DFT results

* bulkward diffusion of B at Ni(100) (ferromagnetic), from the most stable adsorbed state of B to its most stable absorbed state at depth ≤ 2.15 Å, at 1.8 atoms/nm²: rev-vdW-DF2 (remark: not checked against measurements) zero-point-exclusive overall barrier height 0.85 eV, change in the energy barrier on including zero-point energy -0.02 eV, frequency factor at 300 °C 7.1e+12 s⁻¹
* inward diffusion of N at the stepped Mo(321) surface, the most weakly bound atom of an adsorbed layer of 10.8 N atoms/nm² (6 per cell), with the others left on the surface, from its most stable site up to 2.15 Å deep to that 2.15 to 4.3 Å deep: r²SCAN+rVV10 + harmonic transition-state theory on rescaled rev-vdW-DF2 geometries and vibrations (remark: not checked against measurements; metastable, as a structure with another adatom moved lies lower; a whole plane shifted sideways, so it may depend on the slab's size) log₁₀[k(200 °C)/s⁻¹] -7.4, log₁₀[k(300 °C)/s⁻¹] -3.8, log₁₀[k(400 °C)/s⁻¹] -1.3
* Mo in place of an interfacial Ni atom in the NiAl(110)/Ru(0001) coincidence cell, most favourable solute site, one atom per 0.93 nm² of interface, 8:15 surface-cell matching, twisted by 30°, Ru lattice strained -0.2% and -2.2%: r²SCAN (remark: an idealized interface, with no sites tried inside the Ru) d_min(Mo-Ru) at the Mo solute 2.35 Å, d_min(Mo-Ni) at the Mo solute 2.56 Å, d_min(Mo-Al) at the Mo solute 2.62 Å, Bader charge of the Mo solute -0.65 e, on-site moment of the Mo solute by Hirshfeld population analysis 0.00 μB, V_Voronoi of the Mo solute 13.8 Å³
* (0001) surface of β-Si₃N₄ bearing 6.0 NH₂ and 6.0 NH per square nanometer, band of the antisymmetric Si-N stretch of N bonded to Hf and three Si (mixed with the skeletal bend at Si bonded to four N; the higher in wavenumber of 2 such; 4 modes per cell) at the reacting site after the step N-Hf(NH2)(NMe2)2* + NH3 → N-Hf(NH2)2(NMe2)* + HNMe2 (earlier: Hf(NMe2)4 binds at N-H and loses NMe2 as HNMe2, then NH3 replaces the grafted group's NMe2 with NH2, releasing HNMe2), lateral cell size 1.5 nm²: r²SCAN+rVV10 (remark: the product may have lower forms) average bond length for the stretching mode 1.747 Å, Cartesian force constant of the bonded pair projected onto the bond axis 15.2 eV/Å², portion of the band attributable to the stated motion 38 %
* reaction 3 MoO2Br2(g) + 12 SiH3Cl(g) → MoSi2(s) + 2 MoOBr3(g) + 6 SiCl2(g) + 4 SiO(g) + 18 H2(g): optB88-vdW//rev-vdW-DF2 (remark: this method missed its lab check, putting depositions too far uphill) reaction energy without zero-point or thermal corrections 12.32 eV, thermodynamic driving force as ΔG of reaction at 200 °C, each gas at 1 bar 2.35 eV, thermodynamic driving force as ΔG of reaction at 300 °C, each gas at 1 bar 0.48 eV, thermodynamic driving force as ΔG of reaction at 400 °C, each gas at 1 bar -1.40 eV
* reaction HfH(cyclo[CCHCHCHCH])Cp(NH)Cl* → HfH(cyclo[CCHCHCHCH])CpCl* + NH* on Hf/N-terminated HfN(100): rev-vdW-DF2 (remark: the barrier may be too low, as DFT didn't follow the whole path) dTS(Hf-N), breaking bond 3.17 Å, modulus of the imaginary harmonic frequency of the transition structure on a rigid slab 51 cm⁻¹, net atomic Bader charges summed over the adsorbate in the transition state -2.10 e, zero-point energy correction to the forward activation energy -0.03 eV
* intermediate in the gas-phase ligand-exchange reaction WO₂Cl₂ + BBr₃ → WO₂BrCl + BBr₂Cl, singlet, whose only reacting bonds are the old W-Cl and the new W-Br, off the path: PBE0-D3(BJ)//ωB97X-D3(BJ) (remark: not checked against measurements) relative enthalpy at 298 K (vs. separated reactants) -101.9 kJ/mol
* amorphous In-Zn oxide (In:Zn = 5:1), O atom (bonded to 3 In; 2.68 Å from the defect) at interstitial H (charge -1; as a hydroxyl; nearest metals In at 2.5 Å, In at 2.6 Å, In at 2.6 Å, In at 2.8 Å and In at 2.9 Å): r²SCAN (remark: not checked against measurements; a learned potential made the glass; it may ionize in a larger cell; metals trap two of the electrons, and in HSE06 such forms are almost never as stable as charge +1; without the cell's charged background, about 0.2 eV higher per unit of positive charge; with the core hole its sign may differ) O 1s binding energy shift in the initial-state approximation, relative to the O mean in the pristine film -0.42 eV, initial-state O 1s core-level binding energy shift relative to the same atom in the defect-free structure 0.09 eV
* the reaction Ti(C6H6)2* → Ti(C6H6)* + C6H6* on Si-terminated C54-TiSi2(111) precovered with 8.8 Cl per nm², 1.82 nm² cell: harmonic transition-state theory on rev-vdW-DF2 (remark: this method missed its lab check on clean surfaces' barriers; the layer has a lower arrangement that the search missed; the barrier may be far too high, as the path may not begin at the reactant's lowest pose; the surface itself rearranges; the layer rearranges into a higher form than its reference, and a lower one may exist; may include a further rebuilding of the surface; any barrier to entering the layer is left out; DFT didn't follow the whole path; may be too fast, as any rise to the separated fragments isn't counted) log10 of the unblocked reaction probability per gas-surface encounter at 300 °C (no blocking by the layer) 0.0
* amorphous gallium zinc oxide with an atomic Ga:Zn ratio of 1:5, O atom (bonded to 1 Ga and 3 Zn; 3.16 Å from the defect) at an O vacancy with one H 2.4 Å away (charge -1; as H on metal; the missing O was bonded to 4 Zn; the metals nearest to the vacant site are Zn at 1.6 Å, Zn at 1.6 Å, Zn at 1.8 Å, Zn at 2.3 Å and Zn at 3.2 Å): LAK on r²SCAN geometries (remark: such values missed their lab check; a learned potential made the glass; the structure isn't a minimum in HSE06; it may ionize in a larger cell; metals trap two of the electrons, and in HSE06 such forms are almost never as stable as charge +1) ¹⁷O quadrupole coupling C_Q (eQV_zz/h) 3.03 MHz
* GaAs, Hᵢ-As_Ga complex, charge 0, spin 1/2, about C3v symmetry, nucleus: Ga with 4 As at 2.45 Å, 6.08 Å from the atom with the most spin, mean of 3 alike: r²SCAN on HSE06 geometries (remark: this charge is never the stable one; rough, as it's sensitive to the k-mesh; the isotropic part lacks core polarization; in a test radical the isotropic part was over 25% off the all-electron value) ⁶⁹Ga isotropic hyperfine coupling 11.3 MHz, dipolar hyperfine coupling T(⁶⁹Ga) (A∥ = A_iso + 2T) 1.41 MHz
* an O vacancy near the interface of amorphous Al2O3 on amorphous InGa3Zn2O8, 2.0 Å into the amorphous Al2O3 from interface 1: TASK (remark: one site in one model; shallow levels aren't counted; the defect moves or rebonds away from this site; a lower structure may be missing) stable charge q between the valence and conduction band edges of a-InGa₃Zn₂O₈ 2 e
* freestanding HfO₂ membrane with (011) faces and 8 cation layers, derived from the polar oIII polymorph (Pca2_1), polar c axis, 1 × (3 O → 2 N) per 37 Å² cell on each surface: r²SCAN+rVV10 (remark: not checked against measurements; the bare film is only metastable) ionization potential change ΔI compared with the bare slab (bulk valence band top to vacuum level, both faces averaged) 0.49 eV
* bare Ta(110), surface Ta atom (bonded to 10 Ta, and to O of the adsorbate; 0.1 Å above the adsorbate-free surface's top heavy atom; one of 3 alike) beside reacted CO2 (split into CO (on Ta) and O (on Ta)), coverage 0.81 per nm²: PBEsol ΔSCF on r²SCAN+rVV10 geometries (remark: other products may be lower) EB(Ta 4f7/2) (EF = 0, calibrated to one experimental line) 22.19 eV, ΔBE(Ta 4f7/2) vs. the substrate peak 0.62 eV
* rutile GeO2 [P42/mnm], vanadium (V, which isn't a vacancy) on Ge's site, net spin 0 μB at charge +1 and 1 μB at charge 0: DD-r²SCAN + one-dimensional multiphonon theory with HSE06 coupling (remark: other routes probably dominate; such values missed their lab check badly, and real capture can be far faster) σp (direct multiphonon, 300 K, q = 0) 4.1e-20 cm²
* amorphous phase of In-Ga-Zn-O with 1:3:6 cation stoichiometry, Ga atom (bonded to 4 O; 3.81 Å from the defect) at interstitial H (charge -1; as a hydroxyl; nearest metals Ga at 2.5 Å, Zn at 2.7 Å, Ga at 2.8 Å, Zn at 2.9 Å and In at 2.9 Å): LAK on r²SCAN geometries (remark: such values missed their lab check; a learned potential made the glass; metals trap two of the electrons, and in HSE06 such forms are almost never as stable as charge +1; includes a lasting rearrangement of the glass) ⁷¹Ga NMR quadrupolar coupling parameter C_Q 12.2 MHz
* atomic oxygen adlayer on the θ-CuAl₂(101) surface with Al/Cu termination, simulation cell of 1.41 nm² in the surface plane: rev-vdW-DF2 (remark: not checked against measurements; the surface itself rearranges; the thin slab's top layer has slid) mean formation energy per adsorbate at 12.8 per nm², against O₂(g) -4.31 eV
* amorphous indium zinc oxide with an atomic In:Zn ratio of 1:3, In atom (bonded to 6 O; 3.79 Å from the defect) at interstitial H (charge -1; as a hydroxyl; nearest metals In at 2.6 Å, Zn at 2.7 Å, In at 2.7 Å, Zn at 2.9 Å and Zn at 2.9 Å): LAK on r²SCAN geometries (remark: such values missed their lab check, which had only other elements; a learned potential made the glass; it may ionize in a larger cell; metals trap two of the electrons, and in HSE06 such forms are almost never as stable as charge +1; includes a lasting rearrangement of the glass) ¹¹⁵In C_Q 234 MHz
* cubic Y₂O₃, Ni_Y defect, charge 0, spin 1/2, on the Y site with 6 O at a mean 2.28 Å, about Ci symmetry, nucleus: Ni with 4 O at 2.00 Å, part of the defect and with the most spin: HSE (remark: not checked against measurements) nickel-61 quadrupolar coupling constant CQ -19.1 MHz, ηQ 0.05
* TiCl4 adsorbed on Al-terminated Al3Ti(110) precovered with 17.1 Al per nm², 1.4 nm² cell: rev-vdW-DF2 (remark: this method missed its lab check on clean surfaces; includes a transfer of charge that depends on the cell, and is probably overstated) adsorption energy E_ads (negative = bound) -0.56 eV
* AlN(0001) with 75% of the top-layer Al atoms terminated by OH and 25% by H₂O, etch step *Al + *OH + HCl(g) → *Al-Cl + H2O(g) (HCl turning OH into H2O), periodic slab with a lateral area of 1.00 nm²: r²SCAN+rVV10 (remark: not checked against measurements; a higher saddle may lie on the way; other bonds change too; the polar slab has an unscreened field; the saddle covers only a later part of the step; the saddle covers only part of the step; the saddle may be that of another motion; the surface is metastable, as it has a lower form) reverse barrier height measured from the adsorbed product state 0.19 eV
* one Sr atom on free-standing monolayer 1H-MoS2 with Nb in place of one Mo: rev-vdW-DF2 on r²SCAN+rVV10 geometries (remark: not checked against measurements) permeation barrier across the sheet, referenced to the landing site 9.21 eV
* Ag migration along the Σ5 (310)[001] symmetric tilt grain boundary in fcc Rh: RPBE (remark: the same calculation in r2SCAN missed its lab check) diffusion barrier of the Ag_RhV_Rh pair along [001] 1.29 eV, diffusion barrier of the Ag_RhV_Rh pair along [13̄0] 1.34 eV
* Pca2₁ HfO₂ with 6.25% Sc on cation sites, compensated by vacancies on 1.56% of O sites, (001) film, -2% biaxial strain, Hf₃₀Sc₂O₆₃ SQS cell, homogeneous polarization switching via Pbcm with O crossing the cation planes: LDA (remark: not checked against measurements) switching barrier Eb 141.3 meV per formula unit, energy offset of the reversed-polarization state from the starting state, without dopant migration 1.6 meV per formula unit, half of the polarisation reversal 2P_s along the c-axis 67.0 μC/cm²